Computed values

- CuPtF6 (P-31c), neutral Cu vacancy, 48-atom cell: r2SCAN mean outward shift of the defect site's first shell of neighbours 0.110 Å, largest shift of a host atom 0.135 Å
- Sr2IrCoSi2 (P-4m2), neutral Ir-on-Si antisite, 24-atom cell: r2SCAN mean outward shift of the defect site's first shell of neighbours -0.048 Å, largest shift of a host atom 0.091 Å
- Sc5NO5 (#12), neutral missing Sc atom (site 1 of 3), periodic cell with 33 atoms: r2SCAN mean outward shift of the defect site's first shell of neighbours 0.153 Å, largest shift of a host atom 0.209 Å
- Bi3SnIn12 (#123), neutral In on the Bi site (site 2 of 2), periodic cell with 32 atoms: PBEsol mean outward shift of the defect site's first shell of neighbours -0.033 Å, largest shift of a host atom 0.078 Å
- AgPd2B (#160), neutral missing Ag atom, periodic cell with 28 atoms: r2SCAN mean outward shift of the defect site's first shell of neighbours 0.001 Å, largest shift of a host atom 0.067 Å
- ordered Zr0.5Ti1.5CS (#156), neutral missing Zr atom, periodic cell with 32 atoms: r2SCAN mean outward shift of the defect site's first shell of neighbours 0.073 Å, largest shift of a host atom 0.084 Å
- Al3Pt2Ir (#139), neutral missing Al atom (next to 4 Al, 2 Ir and 6 Pt), periodic cell with 24 atoms: r2SCAN mean outward shift of the defect site's first shell of neighbours -0.019 Å, largest shift of a host atom 0.258 Å
- Al3Ag4 (#160), neutral Ag on the Al site (site 2 of 3), periodic cell with 28 atoms: r2SCAN mean outward shift of the defect site's first shell of neighbours 0.023 Å, largest shift of a host atom 0.053 Å
- NaK2I3 (#71), neutral missing K atom, periodic cell with 30 atoms: r2SCAN mean outward shift of the defect site's first shell of neighbours 0.043 Å, largest shift of a host atom 0.155 Å
- Ti8C5O3 (R-3m), neutral Ti vacancy (next to 4 C and 2 O), 32-atom cell: r2SCAN mean outward shift of the defect site's first shell of neighbours 0.079 Å, largest shift of a host atom 0.116 Å
- ScPdGa5 (P4/mmm), neutral Sc-on-Pd antisite, 28-atom cell: r2SCAN mean outward shift of the defect site's first shell of neighbours 0.061 Å, largest shift of a host atom 0.061 Å
- Sc6O5 (#12), neutral missing Sc atom (site 1 of 2), periodic cell with 33 atoms: r2SCAN mean outward shift of the defect site's first shell of neighbours 0.102 Å, largest shift of a host atom 0.121 Å